compound, space group, case, functional, electron band mass [m0]
InAlN2, "Pna2_1, #33", uniaxial strain ε = +2% along [010], LDA, 0.21